DFT results

r2SCAN run on am-InGaZnO4, O atom (bonded to 2 In and 1 Ga; 3.40 Å from the defect) at interstitial H (charge +1; as a hydroxyl; nearest metals Ga at 2.4 Å, Zn at 2.5 Å, In at 2.7 Å, Ga at 2.8 Å and In at 3.1 Å) (remark: such values missed their lab check; a learned potential made the glass) finished: ¹⁷O NMR quadrupolar coupling parameter C_Q = 5.26 MHz, EFG asymmetry parameter η = 0.48